Computed values

| compound | space group | experiment | functional | formation energy from the elements [eV per atom] |
|---|---|---|---|---|
| La2InSn2 | Immm, no. 71 | - | r²SCAN | -0.77 |
| Cr2Ta4O13 | C2/m, no. 12 | - | GGA-PBE | -2.57 |
| LuHf2TaO8 | I-42m, no. 121 | - | r²SCAN | -3.63 |
| GaSe | Fm-3m, no. 225 | GaSe (phase not stated): formation enthalpy = -38 kcal/mol (298 K) | GGA-PBE | -0.37 |
| RhPt4Al3 | Pbam, no. 55 | - | GGA-PBE | -0.91 |
| B2 ReAl | - | - | r²SCAN | -0.01 |
| LiNi2AlO4 | Cmmm | - | r²SCAN | -2.07 |
| Ca2HgPb | Fm-3m | - | GGA-PBE | -0.61 |